compound & symmetry & system & method & remark & result \\
\hline
AuInSn(110) slab & F-43m, no. 216 & film thickness 4.7 Å & SCAN+rVV10 & doubtful: it includes the strain energy of another functional's geometry & surface energy 0.75 J/m2 \\
Sr4In2Ga & - & thin film exposing the (10-11) face, thickness: approx. 14 Å, indexing: ordered cell & PBEsol & - & density of states within about 0.2 eV of the Fermi level 0.979 states/eV per atom \\
SrHg2In2 & I4/mmm, no. 139 & point defect Cd_In, 1 of 10 replaced & PBEsol & - & density of states within about 0.4 eV of the Fermi level 0.394 states/eV per atom \\
SrCaIr4In4 & Cmmm & - & LDA & - & formation energy -0.24 eV/atom \\
Mg2ZnS2Se & Cmc21 & - & PBEsol & - & electron effective mass 0.20 m_e \\
LiGeBiTe3 & P3m1, no. 156 & point defect V_Li^0, 24-atom cell, chemical potentials of the pure elements & LDA & doubtful: it includes the strain energy of another functional's geometry & formation energy 2.04 eV \\
gallium orthoniobate(010) slab & Pnc2, no. 30 & film thickness 4.7 Å & HSE06 & - & surface energy 0.96 J/m2 \\
ScNiGa2 & Cmcm & (001) surface, 6.4 Å film & r²SCAN & - & density of states within about 0.2 eV of the Fermi level 0.735 states/eV per atom \\
In3P2As(010) slab & Cc, no. 9 & film thickness 6.3 Å & r²SCAN & - & mean distance to the nearest neighbour 2.553 Å; distance between the film's outermost nuclei 4.824 Å; shortest distance between two atoms 2.515 Å \\
Ag3In(10-10) slab & P6_3/mmc, no. 194 & film thickness 10.2 Å & r²SCAN & doubtful & density of states within about 0.2 eV of the Fermi level 0.295 states/eV per atom \\
FeCr2Se4 & C2/m, no. 12 & - & r²SCAN & - & magnetic moment 1.16 μB/atom \\
WMoPd4 & P4/mmm, no. 123 & point defect Ta_W, 1 of 9 replaced & MACE-MPA-0 (machine-learned potential) & - & substitution energy -0.92 eV \\